According to GGA-PBEsol, Ni5Au2Rh4 (P-1) (on the lattice of Co2Rh4Ni5) (remark: doubtful) has a net spin moment of 0.06 μ_B/atom.